Simulation summary

Calculations on Pd adatom on free-standing 1L 1H-MoS2 with one top-face S atom exchanged for O (where it lands from above, in a periodic sheet of 81 atoms) with HSE06+rVV10 on r2SCAN+rVV10 geometries yield a HOMO energy relative to the vacuum level on the atom's side of -6.06 eV and a LUMO energy referenced to vacuum at the atom-bearing face of -4.16 eV.
Calculations on the reaction C5H13O3Si* + H2 → C5H14O3Si + H* at a full inhibitor layer of trimethoxy(propyl)silane (bound by Si(nPr)(OMe)3 + H* → SiC5H13O2* + CH4O; 1.6 per nm²) on amorphous Ta2O5 film surface with an areal OH density of 4.7/nm² (1.27 nm² cell, gas at 10 Pa) with transition-state theory on r2SCAN+rVV10 (remark: this method missed its lab check on layers' densities and losses; one patch of a glass that a learned potential made; the loss may only thin the layer; the slab has a lower form; with estimated vibrations) yield a log10 of net reaction events per site per second at 150 °C, disregarding competing reactions of -25.3, a log10 of net reaction events per site per second at 250 °C, disregarding competing reactions of -18.6, a log10 of net reaction events per site per second at 350 °C, disregarding competing reactions of -14.1 and a log10 of net reaction events per site per second at 450 °C, disregarding competing reactions of -10.9.
Calculations on a ligand-exchange intermediate for VOCl3(g) + BH3(g) → VH(O)Cl2(g) + BH2Cl(g) (singlet, with both the old and the new bonds) with r2SCAN-D4//ωB97X-D3(BJ) (remark: not checked against measurements) yield a ΔH_298 with respect to the isolated reactants of -57.6 kJ/mol.
With ωB97M-V/SMD//B3LYP-D4, we obtain for the aqueous cleavage of the Si-Si bond of Si(BH3⁻)(SiH3)(OH)-SiH3 (a cluster model of silicon with boron) by water (3 further explicit waters, in pure water, an alternative to the lowest path found, direct path with no adduct) (remark: this method missed its lab check) a ΔG‡(25 °C, largest rise from reactants or any earlier minimum) of 120.4 kJ/mol.